First-principles data

crystal; system; theory; remark; result
bond scission of adsorbed CH3C(C)C(CH2)CH3 that gives CH3C(C)C(CH)CH3* and H* on ruthenium (0001); -; rev-vdW-DF2; not checked against measurements; reaction energy at infinite separation of the adsorbed species -0.56 eV
bare molybdenum(110); reaction HfCp(NMe2)3 → Hf(NMe2)3* + C5H5* (HfCp(NMe2)3 = (cyclopentadienyl)tris(dimethylamido)hafnium), 1.12 nm² supercell; RPBE//r2SCAN+rVV10; not checked against measurements; final-state energy with products adsorbed, relative to reactants at infinite separation -0.22 eV